First-principles data

| compound | space group | system | method | median phonon MFP for thermal transport [nm] | median v_g (heat carriers) [km/s] | κ-weighted median phonon relaxation time [ps] |
|---|---|---|---|---|---|---|
| Sr3AsP | P2_1/c | 300 K | r2SCAN+rVV10 | 26 | 2.0 | 11 |